Calculated properties

- Rb3As2 (No. 15): r²SCAN ΔE_f -0.50 eV atom⁻¹